Calculated properties

| Formula | Space group | Functional | Result |
|---|---|---|---|
| BaGe | Cmcm | r2SCAN | calculated density 5.27 g cm⁻³; energy above the convex hull of competing phases -30 meV atom⁻¹; cohesive energy per atom 3.68 eV atom⁻¹; Fermi-level density of states 0.23 per eV per atom |
| RuGe2 | C2/m | HSE06 | calculated minimum direct band gap 0.43 eV |